DFT results

Compound, Space group, Case, Functional, Result
monoclinic MnTi2S4, "C2/m, #12", -, DFT-r2SCAN, volume 17.8 Å³ per atom
orthorhombic V6MoMn5, "Immm, #71", -, DFT-r2SCAN, resistivity times mean free path along worst axis 14.4 ×10⁻¹⁶ Ω m²; spin polarisation of current -11 %
monoclinic C6H10Cl2CuN14, "P21/c, #14", -, r2SCAN+rVV10, hole mass (along c) 0.74 m_e; hole mass (along b) 1.9 m_e
tetragonal CaZnIn3, "I4mm, #107", -, DFT-r2SCAN, unscreened plasma energy of free electrons 4.91 eV; least unscreened plasma energy over polarisations 2.77 eV; lowest plasmon 11.43 eV; plasmonic quality −ε1/ε2 at 633 nm 0.09; sunlight absorbed by an opaque piece 36 %; daylight through a 10 nm film 13 %
orthorhombic Rb2MoBr5Cl, "Fmm2, #42", -, r2SCAN+U+rVV10, "electrons per atom (filled shells, Rb 4p) 6.0; band centre from the valence band top (filled shells, Rb 4p) -9.28 eV; electrons per atom (filled shells, Mo 4d) 4.5; band centre from the valence band top (filled shells, Mo 4d) -3.00 eV; electrons per atom (filled shells, Br 4p) 5.4; band centre from the valence band top (filled shells, Br 4p) -1.49 eV"
tetragonal Nb5S2, "I4/mmm, #139", -, r2SCAN+rVV10, colour CIELAB (L*) 80; colour CIELAB (a*) 0.00; colour CIELAB (b*) 5; colour CIELAB (C*) 5
Ca2CuSn, P4/mmm, 119Sn Mössbauer spectrum, DFT-r2SCAN, isomer shift against CaSnO3 or SnO2 (Sn) 2.19 mm/s; quadrupole splitting (Sn) 1.68 mm/s; field gradient Vzz (Sn) -20.3 ×10²¹ V/m²; field gradient's asymmetry (Sn) 0.00
tetragonal HfPt7Si2, "I4/mmm, #139", -, DFT-r2SCAN, elastic constant (C11) 342 GPa; elastic constant (C12) 217 GPa; elastic constant (C13) 162 GPa; elastic constant (C33) 377 GPa; elastic constant (C44) 78.8 GPa; elastic constant (C66) 144 GPa
monoclinic NaMg3Si4O11F, "C2, #5", -, DFT-r2SCAN, volume 11.2 Å³ per atom
tetragonal TiNiIrGa, "I-4m2, #119", -, DFT-r2SCAN, interband ε2 (0.5 eV) 40; interband ε2 (0.75 eV) 31; interband ε2 (1 eV) 29; interband ε2 (1.25 eV) 30; interband ε2 (1.5 eV) 31; interband ε2 (2 eV) 26
orthorhombic Ba2PdAg3, "Fmmm, #69", -, DFT-r2SCAN, nearest neighbours (Pd–Ag) 2.73 Å; nearest neighbours (Ba–Pd) 3.46 Å; nearest neighbours (Ba–Ag) 3.50 Å
orthorhombic Ba2PtZn, "Amm2, #38", -, DFT-r2SCAN, colour CIELAB (L*) 74; colour CIELAB (a*) 9; colour CIELAB (b*) 8; colour CIELAB (C*) 12